First-principles data

Rb6V11O28 (P1); a learned potential, harmonic, on a structure that the potential relaxed and DFT didn't; lowest Γ-point optical phonon frequency from a machine-learned potential (negative if imaginary): 47 cm^-1; ω_max(Γ) (MLIP, no LO-TO splitting): 1013 cm^-1; lowest phonon frequency at cell-doubling wavevectors from a machine-learning potential (negative if imaginary): 30 cm^-1; imaginary soft-mode frequency from an ML potential (most negative value, 0 if none): 0 cm^-1; highest phonon wavenumber calculated with a machine-learning force field: 1020 cm^-1; average phonon frequency from a machine-learning interatomic potential: 365 cm^-1
Li7CuFe2O10 (No. 5); PET-OMat, harmonic, on a structure that the potential relaxed and DFT didn't; lowest Γ-point optical phonon frequency from a machine-learned potential (negative if imaginary): 78 cm^-1; ω_max(Γ) (MLIP, no LO-TO splitting): 554 cm^-1; lowest phonon frequency at cell-doubling wavevectors from a machine-learning potential (negative if imaginary): 55 cm^-1; imaginary soft-mode frequency from an ML potential (most negative value, 0 if none): 0 cm^-1; highest phonon wavenumber calculated with a machine-learning force field: 563 cm^-1; average phonon frequency from a machine-learning interatomic potential: 343 cm^-1
GdBO3 (No. 11); a learned potential, harmonic, on a structure that the potential relaxed and DFT didn't; lowest Γ-point optical phonon frequency from a machine-learned potential (negative if imaginary): -84 cm^-1; ω_max(Γ) (MLIP, no LO-TO splitting): 1314 cm^-1; lowest phonon frequency at cell-doubling wavevectors from a machine-learning potential (negative if imaginary): -111 cm^-1; imaginary soft-mode frequency from an ML potential (most negative value, 0 if none): -111 cm^-1; highest phonon wavenumber calculated with a machine-learning force field: 1401 cm^-1
MoN (No. 187); PET-MAD, harmonic (on a structure that the potential relaxed and DFT didn't); lowest Γ-point optical phonon frequency from a machine-learned potential (negative if imaginary): 37 cm^-1; ω_max(Γ) (MLIP, no LO-TO splitting): 557 cm^-1; lowest phonon frequency at cell-doubling wavevectors from a machine-learning potential (negative if imaginary): -180 cm^-1; imaginary soft-mode frequency from an ML potential (most negative value, 0 if none): -180 cm^-1; highest phonon wavenumber calculated with a machine-learning force field: 560 cm^-1
Sr4Sn3VO12 (P21); a learned potential, harmonic, on a structure that the potential relaxed and DFT didn't; lowest Γ-point optical phonon frequency from a machine-learned potential (negative if imaginary): 61 cm^-1; ω_max(Γ) (MLIP, no LO-TO splitting): 891 cm^-1; lowest phonon frequency at cell-doubling wavevectors from a machine-learning potential (negative if imaginary): 58 cm^-1; imaginary soft-mode frequency from an ML potential (most negative value, 0 if none): 0 cm^-1; highest phonon wavenumber calculated with a machine-learning force field: 892 cm^-1; average phonon frequency from a machine-learning interatomic potential: 328 cm^-1
TlBa2TeO6 (No. 148); PET-MAD, harmonic (on a structure that the potential relaxed and DFT didn't); lowest Γ-point optical phonon frequency from a machine-learned potential (negative if imaginary): 43 cm^-1; ω_max(Γ) (MLIP, no LO-TO splitting): 610 cm^-1; lowest phonon frequency at cell-doubling wavevectors from a machine-learning potential (negative if imaginary): -87 cm^-1; imaginary soft-mode frequency from an ML potential (most negative value, 0 if none): -87 cm^-1; highest phonon wavenumber calculated with a machine-learning force field: 622 cm^-1
Ca5Si2N6 (No. 8); PET-MAD, harmonic (on a structure that the potential relaxed and DFT didn't); lowest Γ-point optical phonon frequency from a machine-learned potential (negative if imaginary): 106 cm^-1; ω_max(Γ) (MLIP, no LO-TO splitting): 814 cm^-1; lowest phonon frequency at cell-doubling wavevectors from a machine-learning potential (negative if imaginary): 69 cm^-1; imaginary soft-mode frequency from an ML potential (most negative value, 0 if none): 0 cm^-1; highest phonon wavenumber calculated with a machine-learning force field: 865 cm^-1; average phonon frequency from a machine-learning interatomic potential: 389 cm^-1
PH2Cl (No. 62); PET-MAD, harmonic (on a structure that the potential relaxed and DFT didn't); lowest Γ-point optical phonon frequency from a machine-learned potential (negative if imaginary): -75 cm^-1; ω_max(Γ) (MLIP, no LO-TO splitting): 2395 cm^-1; highest phonon wavenumber calculated with a machine-learning force field: 2395 cm^-1
NaBaSb (No. 194); PET-MAD, harmonic (on a structure that the potential relaxed and DFT didn't); lowest Γ-point optical phonon frequency from a machine-learned potential (negative if imaginary): -1 cm^-1; ω_max(Γ) (MLIP, no LO-TO splitting): 209 cm^-1; lowest phonon frequency at cell-doubling wavevectors from a machine-learning potential (negative if imaginary): -49 cm^-1; imaginary soft-mode frequency from an ML potential (most negative value, 0 if none): -49 cm^-1; highest phonon wavenumber calculated with a machine-learning force field: 214 cm^-1
BaHgO2 (P63/mmc); PET-MAD, harmonic (on a structure that the potential relaxed and DFT didn't); lowest Γ-point optical phonon frequency from a machine-learned potential (negative if imaginary): 25 cm^-1; ω_max(Γ) (MLIP, no LO-TO splitting): 748 cm^-1; lowest phonon frequency at cell-doubling wavevectors from a machine-learning potential (negative if imaginary): 13 cm^-1; imaginary soft-mode frequency from an ML potential (most negative value, 0 if none): 0 cm^-1; highest phonon wavenumber calculated with a machine-learning force field: 748 cm^-1; average phonon frequency from a machine-learning interatomic potential: 234 cm^-1
Fe2IrSi (F-43m); a learned potential, harmonic, on a structure that the potential relaxed and DFT didn't; lowest Γ-point optical phonon frequency from a machine-learned potential (negative if imaginary): 207 cm^-1; ω_max(Γ) (MLIP, no LO-TO splitting): 297 cm^-1; lowest phonon frequency at cell-doubling wavevectors from a machine-learning potential (negative if imaginary): 86 cm^-1; imaginary soft-mode frequency from an ML potential (most negative value, 0 if none): 0 cm^-1; highest phonon wavenumber calculated with a machine-learning force field: 337 cm^-1; average phonon frequency from a machine-learning interatomic potential: 213 cm^-1
Cs3KZnSe3 (No. 159); PET-MAD, harmonic (on a structure that the potential relaxed and DFT didn't); lowest Γ-point optical phonon frequency from a machine-learned potential (negative if imaginary): 9 cm^-1; ω_max(Γ) (MLIP, no LO-TO splitting): 233 cm^-1; lowest phonon frequency at cell-doubling wavevectors from a machine-learning potential (negative if imaginary): 17 cm^-1; imaginary soft-mode frequency from an ML potential (most negative value, 0 if none): 0 cm^-1; highest phonon wavenumber calculated with a machine-learning force field: 243 cm^-1; average phonon frequency from a machine-learning interatomic potential: 90 cm^-1
K2La2MnO5 (No. 160); PET-OMat, harmonic (on a structure that the potential relaxed and DFT didn't); lowest Γ-point optical phonon frequency from a machine-learned potential (negative if imaginary): 24 cm^-1; ω_max(Γ) (MLIP, no LO-TO splitting): 545 cm^-1; lowest phonon frequency at cell-doubling wavevectors from a machine-learning potential (negative if imaginary): 12 cm^-1; imaginary soft-mode frequency from an ML potential (most negative value, 0 if none): 0 cm^-1; highest phonon wavenumber calculated with a machine-learning force field: 545 cm^-1; average phonon frequency from a machine-learning interatomic potential: 217 cm^-1
Li3PS4 (No. 215); a learned potential, harmonic, on a structure that the potential relaxed and DFT didn't; lowest Γ-point optical phonon frequency from a machine-learned potential (negative if imaginary): 89 cm^-1; ω_max(Γ) (MLIP, no LO-TO splitting): 596 cm^-1; lowest phonon frequency at cell-doubling wavevectors from a machine-learning potential (negative if imaginary): 29 cm^-1; imaginary soft-mode frequency from an ML potential (most negative value, 0 if none): 0 cm^-1; highest phonon wavenumber calculated with a machine-learning force field: 611 cm^-1; average phonon frequency from a machine-learning interatomic potential: 289 cm^-1
AgBiSe2 (P-3m1); a learned potential, harmonic, on a structure that the potential relaxed and DFT didn't; lowest Γ-point optical phonon frequency from a machine-learned potential (negative if imaginary): 44 cm^-1; ω_max(Γ) (MLIP, no LO-TO splitting): 153 cm^-1; lowest phonon frequency at cell-doubling wavevectors from a machine-learning potential (negative if imaginary): 17 cm^-1; imaginary soft-mode frequency from an ML potential (most negative value, 0 if none): 0 cm^-1; highest phonon wavenumber calculated with a machine-learning force field: 181 cm^-1; average phonon frequency from a machine-learning interatomic potential: 92 cm^-1
Cu2Te3 (No. 71); PET-MAD, harmonic (on a structure that the potential relaxed and DFT didn't); lowest Γ-point optical phonon frequency from a machine-learned potential (negative if imaginary): -19 cm^-1; ω_max(Γ) (MLIP, no LO-TO splitting): 171 cm^-1; lowest phonon frequency at cell-doubling wavevectors from a machine-learning potential (negative if imaginary): -37 cm^-1; imaginary soft-mode frequency from an ML potential (most negative value, 0 if none): -37 cm^-1; highest phonon wavenumber calculated with a machine-learning force field: 174 cm^-1
RbGeCl3 (Ama2); a learned potential, harmonic, on a structure that the potential relaxed and DFT didn't; lowest Γ-point optical phonon frequency from a machine-learned potential (negative if imaginary): 6 cm^-1; ω_max(Γ) (MLIP, no LO-TO splitting): 336 cm^-1; lowest phonon frequency at cell-doubling wavevectors from a machine-learning potential (negative if imaginary): -14 cm^-1; imaginary soft-mode frequency from an ML potential (most negative value, 0 if none): -14 cm^-1; highest phonon wavenumber calculated with a machine-learning force field: 347 cm^-1
KBe2H5 (P321); a learned potential, harmonic, on a structure that the potential relaxed and DFT didn't; lowest Γ-point optical phonon frequency from a machine-learned potential (negative if imaginary): 63 cm^-1; ω_max(Γ) (MLIP, no LO-TO splitting): 1991 cm^-1; lowest phonon frequency at cell-doubling wavevectors from a machine-learning potential (negative if imaginary): -47 cm^-1; imaginary soft-mode frequency from an ML potential (most negative value, 0 if none): -54 cm^-1; highest phonon wavenumber calculated with a machine-learning force field: 2058 cm^-1
Sr3Ir2O9 (No. 8); PET-OMat, harmonic (on a structure that the potential relaxed and DFT didn't); lowest Γ-point optical phonon frequency from a machine-learned potential (negative if imaginary): 56 cm^-1; ω_max(Γ) (MLIP, no LO-TO splitting): 733 cm^-1; lowest phonon frequency at cell-doubling wavevectors from a machine-learning potential (negative if imaginary): -26 cm^-1; imaginary soft-mode frequency from an ML potential (most negative value, 0 if none): -26 cm^-1; highest phonon wavenumber calculated with a machine-learning force field: 736 cm^-1
KCd4P3 (No. 38); PET-MAD, harmonic (on a structure that the potential relaxed and DFT didn't); lowest Γ-point optical phonon frequency from a machine-learned potential (negative if imaginary): 37 cm^-1; ω_max(Γ) (MLIP, no LO-TO splitting): 273 cm^-1; lowest phonon frequency at cell-doubling wavevectors from a machine-learning potential (negative if imaginary): -5 cm^-1; highest phonon wavenumber calculated with a machine-learning force field: 288 cm^-1
AcAlCl6 (C2); PET-MAD, harmonic, on a structure that the potential relaxed and DFT didn't; lowest Γ-point optical phonon frequency from a machine-learned potential (negative if imaginary): 31 cm^-1; ω_max(Γ) (MLIP, no LO-TO splitting): 501 cm^-1; lowest phonon frequency at cell-doubling wavevectors from a machine-learning potential (negative if imaginary): 15 cm^-1; imaginary soft-mode frequency from an ML potential (most negative value, 0 if none): 0 cm^-1; highest phonon wavenumber calculated with a machine-learning force field: 518 cm^-1; average phonon frequency from a machine-learning interatomic potential: 171 cm^-1
Rb4BaAs2 (No. 62); a learned potential, harmonic, on a structure that the potential relaxed and DFT didn't; lowest Γ-point optical phonon frequency from a machine-learned potential (negative if imaginary): 15 cm^-1; ω_max(Γ) (MLIP, no LO-TO splitting): 144 cm^-1; lowest phonon frequency at cell-doubling wavevectors from a machine-learning potential (negative if imaginary): -10 cm^-1; imaginary soft-mode frequency from an ML potential (most negative value, 0 if none): -10 cm^-1; highest phonon wavenumber calculated with a machine-learning force field: 145 cm^-1
Ni6GeBi3S4 (No. 8); PET-MAD, harmonic (on a structure that the potential relaxed and DFT didn't); lowest Γ-point optical phonon frequency from a machine-learned potential (negative if imaginary): 55 cm^-1; ω_max(Γ) (MLIP, no LO-TO splitting): 379 cm^-1; lowest phonon frequency at cell-doubling wavevectors from a machine-learning potential (negative if imaginary): 26 cm^-1; imaginary soft-mode frequency from an ML potential (most negative value, 0 if none): 0 cm^-1; highest phonon wavenumber calculated with a machine-learning force field: 382 cm^-1; average phonon frequency from a machine-learning interatomic potential: 165 cm^-1
SrCoTe2O6 (No. 14); PET-OMat, harmonic (on a structure that the potential relaxed and DFT didn't); lowest Γ-point optical phonon frequency from a machine-learned potential (negative if imaginary): -23 cm^-1; ω_max(Γ) (MLIP, no LO-TO splitting): 699 cm^-1; lowest phonon frequency at cell-doubling wavevectors from a machine-learning potential (negative if imaginary): -12 cm^-1; imaginary soft-mode frequency from an ML potential (most negative value, 0 if none): -23 cm^-1; highest phonon wavenumber calculated with a machine-learning force field: 712 cm^-1
KFeO2 (No. 33), element: K; a learned potential, harmonic, on a structure that the potential relaxed and DFT didn't; lowest Γ-point optical phonon frequency from a machine-learned potential (negative if imaginary): 67 cm^-1; ω_max(Γ) (MLIP, no LO-TO splitting): 775 cm^-1; lowest phonon frequency at cell-doubling wavevectors from a machine-learning potential (negative if imaginary): 25 cm^-1; imaginary soft-mode frequency from an ML potential (most negative value, 0 if none): 0 cm^-1; highest phonon wavenumber calculated with a machine-learning force field: 775 cm^-1; average phonon frequency from a machine-learning interatomic potential: 297 cm^-1
PtSi2As2 (No. 4); a learned potential, harmonic, on a structure that the potential relaxed and DFT didn't; lowest Γ-point optical phonon frequency from a machine-learned potential (negative if imaginary): 102 cm^-1; ω_max(Γ) (MLIP, no LO-TO splitting): 454 cm^-1; lowest phonon frequency at cell-doubling wavevectors from a machine-learning potential (negative if imaginary): 67 cm^-1; imaginary soft-mode frequency from an ML potential (most negative value, 0 if none): 0 cm^-1; highest phonon wavenumber calculated with a machine-learning force field: 461 cm^-1; average phonon frequency from a machine-learning interatomic potential: 249 cm^-1
Li3Cr2O5 (No. 1); a learned potential, harmonic, on a structure that the potential relaxed and DFT didn't; lowest Γ-point optical phonon frequency from a machine-learned potential (negative if imaginary): 188 cm^-1; ω_max(Γ) (MLIP, no LO-TO splitting): 697 cm^-1; lowest phonon frequency at cell-doubling wavevectors from a machine-learning potential (negative if imaginary): 110 cm^-1; imaginary soft-mode frequency from an ML potential (most negative value, 0 if none): 0 cm^-1; highest phonon wavenumber calculated with a machine-learning force field: 729 cm^-1; average phonon frequency from a machine-learning interatomic potential: 409 cm^-1
Th3Pt3Sb4 (No. 220); PET-MAD, harmonic, on a structure that the potential relaxed and DFT didn't; lowest Γ-point optical phonon frequency from a machine-learned potential (negative if imaginary): 63 cm^-1; ω_max(Γ) (MLIP, no LO-TO splitting): 171 cm^-1; lowest phonon frequency at cell-doubling wavevectors from a machine-learning potential (negative if imaginary): 47 cm^-1; imaginary soft-mode frequency from an ML potential (most negative value, 0 if none): 0 cm^-1; highest phonon wavenumber calculated with a machine-learning force field: 171 cm^-1; average phonon frequency from a machine-learning interatomic potential: 110 cm^-1
K2Ba4W2O11 (No. 1); PET-MAD, harmonic (on a structure that the potential relaxed and DFT didn't); lowest Γ-point optical phonon frequency from a machine-learned potential (negative if imaginary): 53 cm^-1; ω_max(Γ) (MLIP, no LO-TO splitting): 841 cm^-1; lowest phonon frequency at cell-doubling wavevectors from a machine-learning potential (negative if imaginary): -23 cm^-1; imaginary soft-mode frequency from an ML potential (most negative value, 0 if none): -23 cm^-1; highest phonon wavenumber calculated with a machine-learning force field: 849 cm^-1
Ba4CoO5 (No. 129); a learned potential, harmonic, on a structure that the potential relaxed and DFT didn't; lowest Γ-point optical phonon frequency from a machine-learned potential (negative if imaginary): 30 cm^-1; ω_max(Γ) (MLIP, no LO-TO splitting): 527 cm^-1; lowest phonon frequency at cell-doubling wavevectors from a machine-learning potential (negative if imaginary): -147 cm^-1; imaginary soft-mode frequency from an ML potential (most negative value, 0 if none): -147 cm^-1; highest phonon wavenumber calculated with a machine-learning force field: 580 cm^-1